According to transition-state theory on optB88-vdW//r2SCAN+rVV10 (no better than guessing on published processes), the initial uptake of tricarbonyl(trimethylenemethane)ruthenium after the inhibitor acetylacetone (enol) (100 Pa; a full layer wherever it stays) on clean tungsten (110) versus OH-terminated amorphous SiO₂ (4.1 OH/nm²) (precursor pressure of 10 Pa) (remark: r2SCAN+rVV10 missed its lab check on sticking probabilities; first steps on ideal surfaces, not a film's selectivity; one patch of a glass that a learned potential made; the limits are for a further step that takes 1 s or no time; the reference surface relaxed to a lower form; the slab has a lower form; this approach missed its lab check on selectivity; uptake on W(110) is rough) has a lower limit of log_10[R_uptake(W(110))/R_uptake(SiO₂)] at 250 °C of -23.4, a lower limit of log_10[R_uptake(W(110))/R_uptake(SiO₂)] at 350 °C of -20.0, an upper bound of log_10(r_W(110)/r_SiO₂), r = uptake rate, at 250 °C of -21.2 and an upper bound of log_10(r_W(110)/r_SiO₂), r = uptake rate, at 350 °C of -16.1.